Crystal, Symmetry, System, Method, Result
Sc5SiSe4, -, "(100) film, about 9 Å thick ({310} on the underlying cubic axes), with Te for the outermost Se", LDA, electron work function 3.7 eV
tetragonal Sn3CdSe4, P4/mmm, "(110) slab, 8.8 Å thick film", PBEsol, electron work function 4.0 eV
permingeatite (Cu3SbSe4), -, "Ru_Sb center, 1 out of 4", r2SCAN, substitutional energy 0.4 eV
rhombohedral Rh3S8, R-3, "Br_S center (4-fold site), 1 out of 24", HSE06, D(E) averaged from about 0.4 eV below to about 0.4 eV above EF 0.197 states/eV per atom